Simulation summary

Formula & System & Functional & Remark & Result \\
\hline
baddeleyite (zirconia) & Sn on the Zr site, charge +1, spin 1/2, about C1 symmetry, nucleus: O with 1 Sn at 2.17 Å and 2 Zr at 2.22 to 2.27 Å, with the most spin & r2SCAN on HSE06 geometries & in a test radical the isotropic part was over 25% off the all-electron value & ¹⁷O hyperfine coupling (A$_{xx}$ + A$_{yy}$ + A$_{zz}$)/3 -77.3 MHz; anisotropic ¹⁷O hyperfine coupling constant b (A∥ = a + 2b) -98.0 MHz \\
BPSG with an atomic ratio B:P:Si = 3:2:14 (modeled as Si$_{28}$B$_6$P$_4$O$_{75}$) & reaction P-O + HF → P-F + H-O of one molecule with one P-O bond, at one 1.57 Å bond picked for a low transition state and for a low product, with the attacked P bonded to 4 O, and the leaving O to 1 P and 1 Si at an angle of 151° to the bond & r2SCAN+rVV10 & this method missed its lab check on reaction energies; the glass is a bond-switching model & reaction Gibbs energy at 25 °C and 1 bar partial pressure of each gas -0.25 eV; reaction Gibbs energy at 400 °C and 1 bar partial pressure of each gas 0.32 eV; reaction Gibbs energy at 900 °C and 1 bar partial pressure of each gas 1.04 eV \\
amorphous Ga-Zn oxide (Ga:Zn = 2:1) & O atom (bonded to 3 Ga; 3.91 Å from the defect) at an O vacancy holding two H (charge 0; as two H on metals; the missing O was bonded to 3 Ga; nearest metals Ga at 1.6 Å, Ga at 2.2 Å, Ga at 3.1 Å, Zn at 3.2 Å and Ga at 3.3 Å) & LAK on r2SCAN geometries & such values missed their lab check; a learned potential made the glass & ¹⁷O quadrupolar coupling constant C_Q 5.41 MHz \\
the aqueous cleavage of the Ti-N bond of Ti(OOH)(OH)2-NHTi(OH)3 (a cluster model of titanium nitride in peroxide) by HO2⁻ (keeping its O-O bond) & 3 further explicit waters, etchant at 1 mol/L, a path on which the metal first binds the new group & ωB97M-V/SMD//B3LYP-D4 & this method missed its lab check; the change with temperature is unreliable; the metal has fewer neighbors than in many solids, so may react far more easily than its film; the metal may hold too few waters; ωB97M-V's barriers on metals are below measured ones; forms with a further bridge, which can be much lower, were left out & Gibbs energy of activation at 80 °C taken as the largest increase from the reactants or any preceding minimum 31.6 kJ mol⁻¹; log10(k$_{Eyring}$/s⁻¹) per bond at 80 °C with 1 mol/L etchant 8.2 \\
monoclinic hafnium oxide & P on the O site, on O bonded to 4 Hf at 2.20 Å on average, magnetization 0 μB per cell at charge +3 and 1 μB per cell at charge +2, not the lowest-energy form at charge +2 & DFT-r2SCAN & it has rearranged away from the named sites; one charge is never the lowest (negative U); the host also self-traps holes; such barriers missed their lab check, and real ones can be far lower & ΔE$_b$ for hole capture, q = +2 (classical, from potential energy curves along the configuration coordinate) 1.67 eV \\
gas-phase reaction Hf(N(CH3)2)3Cp + C6H5OH → Hf(OC6H5)(N(CH3)2)2Cp + HN(CH3)2 & second reactant: a molecular model of a phenolic hydroxyl; surface modeled: an oxidised carbon mask, or a resist & ωB97M-V//ωB97X-D3(BJ) & not checked against measurements & reaction enthalpy ΔH$_r$ (298 K) -84.1 kJ mol⁻¹; ΔG$_r$ at 1 bar and 100 °C -80.7 kJ mol⁻¹; ΔG$_r$ at 1 bar and 200 °C -79.0 kJ mol⁻¹; ΔG$_r$ at 1 bar and 300 °C -77.0 kJ mol⁻¹; ΔG$_r$ at 1 bar and 400 °C -74.9 kJ mol⁻¹ \\
reaction HfF$_2$(OH)(g) → HfF(OH)(g) + F(g) & - & ωB97M-V//ωB97X-D3(BJ) & not checked against measurements & BDE(0 K) 6.55 eV \\
SiMe3(NMe2) adsorbed on hydroxylated anatase TiO2(001), with 4.7 terminal OH per nm² & coverage 0.78 per nm², reacted: SiC5H16N (with H from the surface, unbound) & ωB97M-V//r2SCAN+rVV10 & not checked against measurements; the real surface's reconstruction is left out; other products may be lower & energy of reactive adsorption from the gas phase, negative for exothermic adsorption -1.28 eV \\
aqueous-phase rupture of the Ge–O linkage in GeF$_3$-OSiH$_3$, a cluster mimicking the oxide on SiGe, by the HF$_2$⁻ anion & 3 added explicit waters, c(etchant) = 1 mol/L, along the associative path & LC-ωPBE-D3(BJ)/SMD//B3LYP-D4 & this method missed its lab check & ΔG$_{PC}$ relative to isolated reactants (T = 25 °C) -79.9 kJ mol⁻¹ \\
gas-phase dissociation HfPhCl3 → HfCl3 + Ph & - & B2GP-PLYP-D3(BJ)//ωB97X-D3(BJ) & not checked against measurements & BDE(0 K) 3.99 eV \\
non-crystalline InGaZnO$_4$ & Zn atom (bonded to 4 O; to 5 O without the defect; 2.29 Å from the defect) at an O vacancy holding one H (charge +1; as H on metal; the missing O was bonded to 1 In, 1 Ga and 2 Zn; nearest metals Zn at 2.1 Å, Ga at 2.1 Å, In at 2.1 Å, Zn at 2.3 Å and Zn at 3.3 Å) & LAK on r2SCAN geometries & such values missed their lab check; a learned potential made the glass & C_Q(⁶⁷Zn) 30.4 MHz \\
isolated system of one neutral tin atom and one neutral tellurium atom & head-on approach along the lowest potential curve found, at the stated c.m. energy & scalar-relativistic r2SCAN & not checked against measurements & r$_{min}$(E = 1 eV) 1.977 Å; r$_{min}$(E = 3 eV) 1.909 Å; r$_{min}$(E = 10 eV) 1.755 Å; r$_{min}$(E = 30 eV) 1.534 Å; r$_{min}$(E = 100 eV) 1.250 Å; r$_{min}$(E = 300 eV) 1.001 Å \\